Simulation summary

DFT (PBEsol) gives MnGa2Se4 (I-4) a magnetic moment per atom of 0.71 μ_B/atom.